With r²SCAN, we obtain for Ti3C2N [No. 71] a compression modulus of 276 GPa.
With PBE0, we obtain for Er2W3O12 [No. 230] (remark: without LO-TO splitting) a highest optical phonon frequency at Γ of 1023 cm-1.